Computed values

We ran HSE06 on an InAlPSb(010) slab (Cc) (4.2 Å thick film) and found that its surface energy is 0.48 J/m2.

When a (001) slab of hafnium palladium silicide (HfPdSi) (Pnma) (15.1 Å thick film) is calculated with r2SCAN, the surface energy is 2.54 J/m2.

We ran r2SCAN on the (11-20) surface of HgZn3Se4 (P3m1) (8.1 Å film) and found that its surface energy is 0.26 J/m2.

When a (101̄1) slab of calcium gold germanide (Ca₄Au₂Ge) (R3̄m) (12.9 Å thick film) is calculated with MACE-MPA-0 (machine-learned potential), the surface energy is 0.57 J/m2.